Computed values

formula & case & theory & remark & local moment μ(SiF$_2$(OH)) (within atomic spheres, t = 10.3 fs) [μB] & local moment μ(SiF$_2$(OH)) (within atomic spheres, t = 19.3 fs) [μB] & local moment μ(SiF$_2$(OH)) (within atomic spheres, t = 31.3 fs) [μB] & local moment μ(SiF$_2$(OH)) (within atomic spheres, t = 44.8 fs) [μB] & local moment μ(SiF$_2$(OH)) (within atomic spheres, t = 62.8 fs) [μB] & local moment μ(SiF$_2$(OH)) (within atomic spheres, t = 91.3 fs) [μB] \\
\hline
HF-modified (5.5 nm⁻²) reconstructed a-SiO$_2$ surface with free OH & recoil ejection of SiF2(OH) from the surface, single 14.24 eV recoil event, entire SiF$_2$(OH) fragment knocked perpendicularly away from the surface, initially held by 1 Si–O bond with its Si atom 1.40 Å lower than the highest atom, lateral cell area 1.45 nm², 0 K & r2SCAN molecular dynamics & a learned potential made the glass & 0.00 & 0.00 & 0.00 & 0.00 & 0.00 & 0.00 \\